Calculated properties

At the DFT (r2SCAN) level, trigonal HfZrSnC in P-3m1 shows a Fermi-level DOS including spin-orbit effects of 0.39 per eV per atom. At the DFT (r2SCAN) level, Mg2CoIr5B2 in P4/mbm shows a Fermi-level DOS including spin-orbit effects of 0.37 per eV per atom and an E_coh (SOC) of 5.65 eV/atom. According to DFT (r2SCAN), Ba3CdTe2O9 in P-3m1 has a Fermi-level DOS including spin-orbit effects of 0.013 per eV per atom. At the DFT (r2SCAN) level, orthorhombic CuAuZn₃ in Cmcm shows a Fermi-level DOS including spin-orbit effects of 0.23 per eV per atom. At the DFT (r2SCAN) level, tetragonal La₂Ir₄ZnSn₃ in P-4m2 shows a Fermi-level DOS including spin-orbit effects of 0.65 per eV per atom. At the DFT (r2SCAN) level, tetragonal Sr₂Rh₃PdSn₄ in P-4m2 shows a Fermi-level DOS including spin-orbit effects of 0.67 per eV per atom. At the DFT (r2SCAN) level, cubic RhIrGa₂ in Fm-3m shows a Fermi-level DOS including spin-orbit effects of 0.40 per eV per atom. According to DFT (r2SCAN), Zr5TaN6 in C2/m has a Fermi-level DOS including spin-orbit effects of 0.35 per eV per atom and an E_coh (SOC) of 7.13 eV/atom. At the DFT (r2SCAN) level, monoclinic Ag₂SbTeS₄ in C2/c shows a Fermi-level DOS including spin-orbit effects of 0.38 per eV per atom. At the DFT (r2SCAN) level, cubic Ta₄Fe₇Ge₆ in Im-3m shows a Fermi-level DOS including spin-orbit effects of 0.43 per eV per atom. According to DFT (r2SCAN), cubic Ti₃AuO in Pm-3m has a Fermi-level DOS including spin-orbit effects of 0.67 per eV per atom. According to DFT (r2SCAN), FePdAgAu in P4mm has a Fermi-level DOS including spin-orbit effects of 0.56 per eV per atom. At the DFT (r2SCAN) level, tetragonal BaPd₂SnAs in I4/mmm shows a Fermi-level DOS including spin-orbit effects of 0.36 per eV per atom. According to DFT (r2SCAN), orthorhombic Bi₂MnPtO₈ in Cmmm has a Fermi-level DOS including spin-orbit effects of 0.22 per eV per atom. According to DFT (r2SCAN), SrCaAu4In2 in R-3m has a Fermi-level DOS including spin-orbit effects of 0.40 per eV per atom. At the DFT (r2SCAN) level, UAm6O12 in R-3 shows a Fermi-level DOS including spin-orbit effects of 0.57 per eV per atom. According to DFT (r2SCAN), orthorhombic Hf₃Mo₂Pd in Cmmm has a Fermi-level DOS including spin-orbit effects of 1.01 per eV per atom. According to DFT (r2SCAN), rhombohedral Ti₁₂Nb₆Ir in R-3 has a Fermi-level DOS including spin-orbit effects of 0.78 per eV per atom and an E_coh (SOC) of 5.30 eV/atom. According to DFT (r2SCAN), CaPd2Au4 in I4/mmm has a Fermi-level DOS including spin-orbit effects of 0.33 per eV per atom. According to r2SCAN+rVV10, Ba5SnCl5 in C2/m has a Fermi-level DOS including spin-orbit effects of 0.29 per eV per atom. According to r2SCAN+rVV10, monoclinic TlCePdSe₃ in P2₁/m has a Fermi-level DOS including spin-orbit effects of 0.29 per eV per atom. According to DFT (r2SCAN), monoclinic CaMgPtGa in C2/m has a Fermi-level DOS including spin-orbit effects of 0.46 per eV per atom. At the DFT (r2SCAN) level, tetragonal MgNiAu₂ in I-4m2 shows a Fermi-level DOS including spin-orbit effects of 0.36 per eV per atom. At the DFT (r2SCAN) level, Li3Ta12O31 in Pm shows a Fermi-level DOS including spin-orbit effects of 0.009 per eV per atom and an E_coh (SOC) of 6.95 eV/atom.